| formula | space group | method | result |
|---|---|---|---|
| monoclinic Cd3Li9Sr | C2/m | DFT (r2SCAN) | net magnetization 0.00 Bohr magnetons per atom |
| trigonal CaCl6GaNp | P-31c | r²SCAN+rVV10 shifted to the HSE06 gap | threshold energy for direct absorption of 1 per micrometer 4.76 eV; calculated energy difference ΔE (absorption onset minus band gap) 0.90 eV; threshold energy for direct absorption of 10 per micrometer 4.91 eV; direct absorption coefficient at 589 nm 0.00 per μm; ideal solar cell efficiency for a 0.5 μm thick absorber with direct absorption only 0.1 % |